DFT results

1. GaAl3O6 (space group P-1): DFT (r2SCAN) bulk modulus 199 GPa
2. RbPrZnS3 (space group Pnma): r2SCAN+rVV10 bulk modulus 43 GPa
3. LiRu7Rh4 (space group P3m1): DFT (r2SCAN) bulk modulus 238 GPa
4. Sc2Mg6N (space group P-31m): DFT (r2SCAN) bulk modulus 54 GPa
5. NbRuB (space group Pmma): DFT (r2SCAN) bulk modulus 288 GPa
6. NbTe2 (space group C2/m): DFT (r2SCAN) bulk modulus 37 GPa
7. (NOF2)(BF4) (space group P1): r2SCAN+rVV10 bulk modulus 18 GPa
8. K2BaBeI6 (space group Cmc21): DFT (r2SCAN) bulk modulus 11 GPa
9. Sc7As4Te3 (space group R-3m): DFT (PBEsol) bulk modulus 83 GPa
10. CrMnSi4 (space group P4/mmm): DFT (r2SCAN) bulk modulus 205 GPa
11. Y2AsSe (space group P4/mmm): r2SCAN+rVV10 bulk modulus 87 GPa
12. Cu3Ge5P6 (space group I-43m): DFT (r2SCAN) bulk modulus 78 GPa